Calculated properties

## TaW2CN2 (Amm2, orthorhombic)
MACE-MPA-0 (machine-learned potential) results
VRH shear modulus G: 162.9 GPa
Young's modulus (Voigt–Reuss–Hill average): 429.4 GPa
polycrystalline Poisson's ratio ν (Hill average): 0.318
longitudinal acoustic velocity (polycrystalline average): 6.216 km/s
transverse acoustic velocity vT in polycrystalline form: 3.209 km/s
Debye temperature from elastic wave velocities: 491.6 K

## CuAl3 (P4/mmm), neutral Al vacancy (next to 8 Al and 4 Cu), 32-atom cell
LDA results
remark: doubtful
density of states within about 0.4 eV of the Fermi energy: 0.372 states/eV per atom

## cesium rubidium chloride (CsRbCl2) (P4/mmm, tetragonal)
PET-OMat-S (machine-learned potential) results
lowest ω_opt(Γ) (< 0 if imaginary): 36.03 cm-1

## yttrium orthotantalate (YTaO4) (P21, monoclinic), (100) face, 15.3 Å film
HSE06@PBE results
ionisation energy: 7.98 eV